Within r2SCAN+rVV10, ZrPbO4 (110) (I41/a) (slab thickness = 5.5 Å) is found to have an electron affinity of 5.32 eV.

Within PBEsol+D3(BJ), Ga3Al2P2Sb3 (010) (Cm) (slab thickness = 6.2 Å) is found to have an electron affinity of 4.78 eV.

Within r²SCAN, Ni2PtF8 (001) (C2/m) (slab thickness = 4.2 Å) (remark: not the ground state) is found to have an electron affinity of 5.62 eV.

The (100) surface of LaAgO (P4/nmm) (12.0 Å film) was studied in r²SCAN, where its electron affinity equals 2.14 eV.

The (010) surface of SrTeO4 (P2/c) (18.1 Å film) was studied in HSE06, where its electron affinity equals 2.72 eV.

A two-dimensional (2D) nanosheet of Zr2TiSn2Se10 (C2/m) (2-layer) was studied in r2SCAN+D3(BJ), where its electron affinity equals 5.53 eV.

The (010) surface of Ga2Al2AsSb3 (Cm) (8.5 Å film) was studied in r²SCAN, where its electron affinity equals 4.00 eV.

Within rev-vdW-DF2, Al2Te3 (010) (Cc) (slab thickness = 19.0 Å) is found to have an electron affinity of 4.14 eV.

Within HSE06+D3, a two-dimensional (2D) nanosheet of AsSe2 (C2) (2-layer) (remark: doubtful) is found to have an electron affinity of 3.37 eV.

Within r²SCAN, FrAuSe (100) (Cmcm) (slab thickness = 3.6 Å) is found to have an electron affinity of 2.02 eV.

Within PBEsol, Na4SnSe4 (001) (P-421c) (slab thickness = 7.3 Å) is found to have an electron affinity of 3.93 eV.

A (100) surface slab of BeZn2Te3 (t_film ≈ 8 Å, surface ∥ parent {110}_cubic, outermost Te → S) was studied in LDA, where its electron affinity equals 4.37 eV.

Within HSE06, the (100) facet of shcherbinaite (V2O5) (slab thickness = 5.3 Å) is found to have an electron affinity of 5.27 eV. As measured, V2O5 (Pmmn) has an electron affinity of 6.46 eV.

distorted perovskite SrHfS3 (100) (slab thickness = 14.1 Å) was studied in HSE06, where its electron affinity equals 4.08 eV.

BaLaS2F (100) (P4/nmm) (slab thickness = 4.2 Å) was studied in PBEsol+D3(BJ), where its electron affinity equals 2.96 eV.

La2Se3 (001) (P21/m) (slab thickness = 8.4 Å) was studied in PBEsol, where its electron affinity equals 2.88 eV.

KCuO2 (100) (Cmcm) (slab thickness = 11.2 Å) was studied in PBEsol, where its electron affinity equals 3.60 eV.

Within LDA, CdInAsS (11-20) (R3m) (slab thickness = 10.6 Å) is found to have an electron affinity of 4.61 eV.

YBiO3 (0001) (R-3) (slab thickness = 9.8 Å) was studied in PBEsol, where its electron affinity equals 3.63 eV.

Within HSE06, the (100) surface of Cd4MnS4Se (I-4) (18.3 Å film) is found to have an electron affinity of 4.56 eV.

Within HSE12s, beta-CsBiS2 (001) (P21/c) (slab thickness = 7.2 Å) is found to have an electron affinity of 2.19 eV.

Within HSE06, CsFeGaF6 (11-20) (P312) (slab thickness = 10.8 Å) is found to have an electron affinity of 2.29 eV.

A two-dimensional (2D) nanosheet of CaHI (P4/nmm) (3-layer) was studied in rev-vdW-DF2, where its electron affinity equals 3.09 eV.

Within r2SCAN+SOC, the (010) surface of ZnWO4 (P21/c) (7.0 Å film) is found to have an electron affinity of 5.22 eV.